| crystal | system | theory | remark | IR intensity per cell with the field normal to the surface [km/mol] |
|---|---|---|---|---|
| α-cristobalite SiO2(101) with 4.9 single silanols per nm² | band of the O-H stretch of weakly hydrogen-bonded OH bonded to Si (the higher in wavenumber of 2 such; 2 modes per cell) at the reacting site before the step O-SiMe3* + SiCl4 → O-SiCl3* + SiMe3Cl (earlier: SiMe3(NMe2) binds at O-H and loses NMe2 as HNMe2), 1.6 nm² cell | rev-vdW-DF2 | not checked against measurements | 1.4 |